compound & symmetry & system & method & remark & substitution energy E_sub [eV] \\
\hline
Co2Ta4N & Fd-3m & Cu replacing Co (CuCo), 1 out of 8 & SevenNet-0 (machine-learned potential) & - & 0.4 \\
Ga3AlN4 & P3m1 & S replacing N (SN) (site 4 of 4), 1 out of 16 & r2SCAN & - & 2.9 \\
cristobalite-type BPO4 & I-4 & Ge replacing P (GeP), 1 out of 5 & optB88-vdW & doubtful: it includes the strain energy of another functional's geometry & 4.7 \\
C11b CuHf2 & - & Mn replacing Hf (MnHf), 1 out of 18 & PBE & - & 1.2 \\
MoWB4 & R3m & N replacing B (NB) (site 2 of 4), 1 out of 16 & SevenNet-l3i5 (machine-learned potential) & - & 2.2 \\
Li2PNO2 & Cmc21 & Sn replacing P (SnP), 1 out of 6 & PW91 & doubtful: it includes the strain energy of another functional's geometry & 6.2 \\
Al2Li3Pd3 & Pmm2 & Ag replacing Pd (AgPd) (site 1 of 2), 1 out of 12 & LAK & doubtful: it includes the strain energy of another functional's geometry & 0.9 \\
cubic SrF2 & Fm-3m & In substituting for Sr, 1 in 8 & SCAN & doubtful: it includes the strain energy of another functional's geometry & 6.4 \\
CsCl-type AlRh & - & Fe replacing Rh (FeRh), 1 out of 16 & MACE-MPA-0 (machine-learned potential) & - & 1.5 \\
Mo2S3Se & P-3m1 & Sb replacing Se (SbSe), 1 out of 6 & r²SCAN+D3(BJ) & - & 2.2 \\
GeSi5N8 & I-4 & S substituting for N (next to 1 Ge and 2 Si), 1 in 16 & MACE-MPA-0 (machine-learned potential) & - & 3.0 \\
Sn3Ge2SiN8 & Imm2 & Bi replacing Ge (BiGe), 1 out of 4 & SevenNet-l3i5 (machine-learned potential) & - & 2.7 \\
GeBiSbTe4 & R3m & P replacing Te (PTe) (next to 3 Bi), 1 out of 16 & PET-MAD-S 1.6 (machine-learned potential) & doubtful: it includes the strain energy of another functional's geometry & 1.1 \\
WMoSe4 & P-6m2 & Cr substituting for W, 1 in 4 & vdW-DF-cx & doubtful: it includes the strain energy of another functional's geometry & 0.4 \\
Pt4AlGa7 & P-43m & Si substituting for Ga (site 2 of 3), 1 in 28 & PBEsol & doubtful & 0.0 \\
GaAlIn2P2As2 & Fmm2 & Pb replacing Al (PbAl), 1 out of 4 & PET-OMat-S (machine-learned potential) & - & 1.8 \\